Calculated properties

With r2SCAN+rVV10, we obtain for the band of the Si-O stretch of O bonded to Ga and Si (one mode per cell) at the reacting site after the step O-H* + GaMe3 → O-GaMe2* + CH4 on α-cristobalite SiO2(101) with 4.9 single silanols per nm² (1.6 nm² cell) (remark: the product may have lower forms) a share of the named motion in the band of 80 %.